Computed values

r²SCAN run on Sc2MgAs2 (P4/mbm) finished: net magnetization = 0.0 μB per atom
r²SCAN run on Ba2Zn2Pt2F3 (P4/nmm) finished: atomic volume = 19 A^3/atom